DFT results

DFT (LDA) predicts that CuRh3 (space group R-3m) (remark: doubtful: it includes the strain energy of another functional's geometry) has a ΔEf of 0.06 eV per atom. mBEEF gives CuAuZr (space group I4mm) (remark: doubtful: it includes the strain energy of another functional's geometry) a ΔEf of -0.47 eV per atom. PET-OMat-S (machine-learned potential) predicts that Ni8CuAu (space group C2/m) has a ΔEf of 0.05 eV per atom. hybrid DFT (HSE06) predicts that K2Sn4Se5S3 (space group P1) has a ΔEf of -0.68 eV per atom. hybrid DFT (HSE06) predicts that Zr2Lu2O7 (space group C2/m) has a ΔEf of -3.56 eV per atom. BEEF-vdW gives ZnCu5Au4 (space group C2/m) (remark: doubtful: it includes the strain energy of another functional's geometry) a ΔEf of -0.03 eV per atom. DFT (r2SCAN) gives Au2Pt7 (space group P-31m) a ΔEf of 0.04 eV per atom. hybrid DFT (HSE06) predicts that Zn3CuSr (space group Cmcm) (remark: doubtful: it includes the strain energy of another functional's geometry) has a ΔEf of -0.14 eV per atom. DFT (r2SCAN) gives Sn4AgAuCo2 (space group C2/m) a ΔEf of 0.04 eV per atom. PET-OMat-S (machine-learned potential) predicts that In2Tl3I5 (space group C2/m) has a ΔEf of -0.71 eV per atom. DFT (PBEsol) predicts that CrTi4N4 (space group I4/m) has a ΔEf of -1.63 eV per atom. r²SCAN+D3(BJ) gives Hf4Se5S3 (space group Pm) a ΔEf of -1.67 eV per atom. r²SCAN+D3(BJ) predicts that Zr4Se3Te5 (space group Pm) has a ΔEf of -1.25 eV per atom. TM predicts that Pb3SnLa4O4 (space group I4mm) has a ΔEf of -2.23 eV per atom. hybrid DFT (HSE06) gives Cu2SbTe3 (space group Cc) (remark: doubtful: it includes the strain energy of another functional's geometry) a ΔEf of -0.07 eV per atom. AM05 gives Rb2Cu2HfTe4 (space group C222) (remark: doubtful: it includes the strain energy of another functional's geometry) a ΔEf of -0.66 eV per atom. hybrid DFT (HSE06) predicts that CuPt12Rh3 (space group P4/mmm) has a ΔEf of -0.04 eV per atom. DFT (PBEsol) gives CdZn3SSe2Te (space group Pm) a ΔEf of -0.56 eV per atom. DFT (r2SCAN) gives TiScAs2 (space group C2/m) a ΔEf of -1.28 eV per atom. DFT (r2SCAN) predicts that MnCoS3 (space group P2_1/m) (remark: doubtful) has a ΔEf of -0.68 eV per atom. DFT (PBEsol) predicts that Ni4Pt5CoFe2 (space group P1) has a ΔEf of -0.09 eV per atom. r²SCAN+SOC gives Ga4Ag3PdSrBa (space group I2_12_12_1) (remark: doubtful: it includes the strain energy of another functional's geometry) a ΔEf of -0.40 eV per atom. DFT (PBEsol) gives Sc4Te3Se3 (space group C2) a ΔEf of -1.40 eV per atom. DFT (r2SCAN) predicts that Ni6Cu7Al (space group Amm2) (remark: doubtful) has a ΔEf of -0.02 eV per atom. SOGGA gives Sc5Ru4Au (space group P4/mmm) (remark: doubtful: it includes the strain energy of another functional's geometry) a ΔEf of -0.56 eV per atom. optPBE-vdW gives Hg8Se3STe4 (space group C2) a ΔEf of -0.09 eV per atom. DFT (PBEsol) gives Ti2ScCaBa2O9 (space group P-3m1) a ΔEf of -3.10 eV per atom. DFT (r2SCAN) predicts that HgSnS2 (space group R-3m) has a ΔEf of -0.35 eV per atom. DFT (PBEsol) predicts that Sr2MnO3F (space group P4/nmm) (remark: not the ground state) has a ΔEf of -2.73 eV per atom. DFT (r2SCAN) gives a two-dimensional crystal of Pt3S2Te4 a ΔEf of -0.38 eV per atom. hybrid DFT (HSE06) predicts that Hf6MoAl (space group I4/mmm) (remark: doubtful: it includes the strain energy of another functional's geometry) has a ΔEf of -0.09 eV per atom. AM05 predicts that In4Au3CuAgPd3 (space group P3m1) (remark: doubtful: it includes the strain energy of another functional's geometry) has a ΔEf of -0.24 eV per atom.